HSE06 hybrid DFT gives a Ca-for-Si substitution in 4H-SiC (4H polytype, charge -1, spin 1/2, on the quasi-cubic site of Si, about Cs symmetry, nucleus: Si with 4 C at 1.87 to 1.89 Å, 3.21 Å from the atom with the most spin) (remark: rough, as it's sensitive to the k-mesh; the isotropic part lacks core polarization) a ²⁹Si principal hyperfine coupling constant (smallest in magnitude) of -4.52 MHz, an intermediate-magnitude principal value of the ²⁹Si hyperfine tensor of -4.93 MHz and a ²⁹Si HF tensor principal value A$_{ii}$ (largest in magnitude) of -6.92 MHz.